When the C–N complex (C$_{\mathrm{O}}$–N$_{\mathrm{O}}$) in monoclinic Ga$_2$O$_3$ (charge 0, spin 1/2, on the O site with 3 Ga at a mean 1.87 Å and the O site with 3 Ga at a mean 1.87 Å, about Cs symmetry, nucleus: Ga with 3 O at 1.83 to 1.84 Å and 1 N at 1.97 Å, 2.75 Å from the atom with the most spin, mean of 2 alike) is calculated with HSE06 (remark: this charge is never the stable one), the quadrupole coupling eQVzz/h of ⁶⁹Ga is -19.0 MHz, the field-gradient asymmetry η is 0.69, the net spin on the atom (in its Voronoi cell) is 0.024 electrons, the net s spin on the atom (in its PAW sphere) is 0.009 electrons, the net p spin on the atom (in its PAW sphere) is 0.017 electrons and the net d spin on the atom (in its PAW sphere) is 0.004 electrons.

When a native N interstitial (N$_{\mathrm{i}}$) in GaN (charge 0, spin 1/2, about Cs symmetry, nucleus: Ga with 4 N at 1.88 to 1.94 Å, 1.88 Å from the atom with the most spin) is calculated with DD-PBE0 on HSE06 geometries, the quadrupole coupling eQVzz/h of ⁶⁹Ga is 20.7 MHz and the net spin on the atom (in its Voronoi cell) is -0.003 electrons.

We ran DD-PBE0 on HSE06 geometries on the Sn–vacancy complex (Sn$_{\mathrm{In}}$–V$_{\mathrm{In}}$) in GaInO$_4$Zn (P2/m) (Ga and Zn ordered in rows, charge -1, spin 1/2, on the In site with 6 O at a mean 2.19 Å and the In site with 6 O at a mean 2.19 Å, about C1 symmetry, nucleus: Ga with 5 O at 1.87 to 2.16 Å, 4.8 Å from the atom with the most spin) and found that its quadrupole coupling eQVzz/h of ⁶⁹Ga is 8.43 MHz and its net spin on the atom (in its Voronoi cell) is 0.000 electrons.